[HSE06] S4ScTl5 (No. 12): calculated E_g^dir = 2.01 eV, calculated E_g (with SOC) = 0.71 eV, calculated SOC-corrected minimum direct gap = 1.75 eV
[r2SCAN+rVV10] AsHRa (No. 160): CBM effective mass = 0.46 mₑ
[r2SCAN] CrMo4Ta5 (No. 123): average volume of tantalum atoms by Bader partitioning = 15.7 Å³, average volume of molybdenum atoms by Bader partitioning = 17.7 Å³, average volume of chromium atoms by Bader partitioning = 13.9 Å³
[r2SCAN] AuCu2Mg (No. 59): absolute value of the nuclear quadrupole coupling constant of copper = 5.08 MHz, highest nuclear quadrupole resonance frequency of copper = 2.86 MHz
[r2SCAN] Cs2I6O18Zr (No. 148): NN I–O separation = 1.80 Å, NN Zr–O separation = 2.08 Å, NN Cs–O separation = 3.15 Å
[r2SCAN+rVV10] BeC4O4·4H2O (No. 63): average volume of beryllium atoms by Bader partitioning = 1.3 Å³, average volume of hydrogen atoms by Bader partitioning = 1.5 Å³, average volume of carbon atoms by Bader partitioning = 8.9 Å³, average volume of oxygen atoms by Bader partitioning = 17.1 Å³
[r2SCAN+rVV10] NaBrO2·3H2O (P-1): B/G ratio = 2.27, longitudinal elastic wave velocity (v_l) = 3.80 km s⁻¹, shear-wave speed c_s = 2.00 km s⁻¹, average sound velocity = 2.24 km s⁻¹, θ_Debye = 308 K, glass limit of κ_lat = 0.93 W/(m K)
[r2SCAN+SOC] Ga2Al4O9 (P-3c1): E_g (r2SCAN+SOC) = 5.56 eV
[r2SCAN] Ti12IrIn3 (P4/mmm): ρλ product along the least favorable axis = 36.6 ×10⁻¹⁶ Ω m², transport spin polarization = 36 %
[r2SCAN] AlN3Sc4 (No. 194): volume = 13.8 Å3/atom
[r2SCAN+SOC] Cs2F12Ga3Na (No. 166): hole-band spin splitting = 0.00 meV, spin-splitting parameter α of the valence band = 0.00 eV Å, conduction-band spin splitting = 0.00 meV, conduction-band spin-splitting constant α = 0.00 eV Å
[r2SCAN] LaPt4Sn3Sr2 (No. 115): volume = 24.8 Å3/atom
[HSE06] Ga2Po5 (I4/m): calculated E_g^dir = 1.01 eV, calculated E_g (with SOC) = 0.52 eV, calculated SOC-corrected minimum direct gap = 0.62 eV
[r2SCAN] VZn (No. 11): heat of formation = -0.02 eV per atom
[r2SCAN] ScCo2CP (Cmcm): PDOS(E_F) of scandium 3d orbitals per eV per atom of Sc = 0.70, PDOS(E_F) of cobalt 3d orbitals per eV per atom of Co = 0.99, PDOS(E_F) of carbon 2p orbitals per eV per atom of C = 0.40, PDOS(E_F) of phosphorus 3p orbitals per eV per atom of P = 0.19
[r2SCAN+U] Cl6KPbPu (No. 102): Pu local moment = 4.73 μ_B
[r2SCAN+U] O6SnSr2V (No. 14): per-atom electron population of the occupied O(2p) states = 5.1, centre of gravity of the occupied O 2p states with respect to the top of the valence band = -3.28 eV
[r2SCAN] Ni2ScSn2Ta (No. 160): G = 81.3 GPa, Young's modulus E = 202 GPa, Poisson's coefficient ν = 0.25, ρ = 8.84 g cm⁻³, K = 132 GPa, elastic anisotropy (universal index) = 0.02
[r2SCAN] AgCoTi2 (No. 123): per-atom electron population of the occupied Ti(3d) states = 3.0, normalized first moment of the occupied Ti 3d projected density of states about E_F = -1.74 eV, per-atom electron population of the occupied Co(3d) states = 7.8, normalized first moment of the occupied Co 3d projected density of states about E_F = -2.51 eV, per-atom electron population of the occupied Ag(4d) states = 9.7, normalized first moment of the occupied Ag 4d projected density of states about E_F = -5.39 eV
[HSE06] AcBrPd (No. 164): calculated E_g^dir = 0.81 eV, calculated E_g (with SOC) = 0.69 eV, calculated SOC-corrected minimum direct gap = 0.81 eV
[r2SCAN+U] CaNa2NpO4 (No. 10): absolute value of the spin moment μ_S at the Np site (SOC included) = 2.44 μ_B, total spin magnetic moment with spin-orbit coupling = 2.87 μB per formula unit
[r2SCAN] Al3Hf2Mg (No. 194): unscreened free-electron (Drude) plasma energy = 3.04 eV, lowest plasmon frequency = 15.46 eV, percentage of solar radiation absorbed by an opaque slab = 43 %, visible light transmittance of a 10 nm film = 17 %, width of the photon-energy range with hyperbolic dispersion = 0.00 eV, interband ε_2 averaged over 800–2500 nm = 34
[r2SCAN+U] CaCoF5 (No. 14): average volume of calcium atoms by Bader partitioning = 11.7 Å³, average volume of cobalt atoms by Bader partitioning = 7.2 Å³, average volume of fluorine atoms by Bader partitioning = 15.6 Å³
[r2SCAN] Ba4CaHf3O12 (No. 229): calculated energy gap E_g in the insulating spin channel = 5.05 eV